{"formula": "Nb3MoRu2", "sg": "P4/mmm", "case": "+2% (001) biaxial strain", "xc": "r2SCAN meta-GGA", "remark": "doubtful", "electronic DOS in a window of about ±0.2 eV centered on the Fermi energy [states/eV per atom]": 0.772}
{"formula": "Rh3GaGe2", "sg": "P6/mmm", "xc": "HSE06 hybrid DFT", "electronic DOS in a window of about ±0.2 eV centered on the Fermi energy [states/eV per atom]": 0.286}
{"formula": "PdCrS4", "sg": "P2/m", "xc": "HSE06 hybrid DFT", "electronic DOS in a window of about ±0.2 eV centered on the Fermi energy [states/eV per atom]": 0.275, "spin polarization near the Fermi level [%]": 32.76, "max. atomic spin moment ms [μ_B]": 2.936}
{"formula": "HfV2SiC4", "sg": "P3m1", "case": "at 4 GPa", "xc": "GGA-PBEsol", "electronic DOS in a window of about ±0.2 eV centered on the Fermi energy [states/eV per atom]": 0.587}
{"formula": "Ti7Mn2", "sg": "C2/m", "xc": "SCAN", "electronic DOS in a window of about ±0.2 eV centered on the Fermi energy [states/eV per atom]": 0.917}
{"formula": "Bi2RuCoO6", "sg": "C2/m", "xc": "TPSS", "electronic DOS in a window of about ±0.2 eV centered on the Fermi energy [states/eV per atom]": 0.303, "spin polarization near the Fermi level [%]": 12.00, "max. atomic spin moment ms [μ_B]": 0.958}
{"formula": "MoPd4", "sg": "I4/m", "case": "+2% (001) biaxial strain", "xc": "WC", "electronic DOS in a window of about ±0.2 eV centered on the Fermi energy [states/eV per atom]": 0.817}
{"formula": "FeCo2Ni", "sg": "I-4m2", "case": "+1.6% (001) biaxial strain", "xc": "r2SCAN meta-GGA", "electronic DOS in a window of about ±0.2 eV centered on the Fermi energy [states/eV per atom]": 0.699, "average electron speed at the Fermi level [10⁵ m/s]": 3.937, "spin polarization near the Fermi level [%]": -62.01, "max. atomic spin moment ms [μ_B]": 2.969, "element-resolved orbital moment for the most magnetic element [μ_B]": 0.053, "E(ε) − E(0) [meV atom⁻¹]": 1.790}
{"formula": "CaCuO2", "sg": "Cmmm", "case": "+3% biaxial strain in the (010) plane, other dimensions held", "xc": "GGA-PBEsol", "electronic DOS in a window of about ±0.2 eV centered on the Fermi energy [states/eV per atom]": 0.277, "E(ε) − E(0) [meV atom⁻¹]": 18.02, "mean biaxial stress (tension positive) [GPa]": 7.795}
{"formula": "BaRhRuSn2", "sg": "P4/nmm", "xc": "HSE06 hybrid DFT", "remark": "doubtful: the k-mesh, or the interpolation on it, may be too coarse", "electronic DOS in a window of about ±0.2 eV centered on the Fermi energy [states/eV per atom]": 0.501}
{"formula": "Mn5Cr", "sg": "Cmmm", "xc": "WC", "electronic DOS in a window of about ±0.2 eV centered on the Fermi energy [states/eV per atom]": 1.490}
{"formula": "SnMoS2Se2", "sg": "Pm", "case": "at 4 gigapascals", "xc": "BEEF-vdW", "electronic DOS in a window of about ±0.2 eV centered on the Fermi energy [states/eV per atom]": 0.389}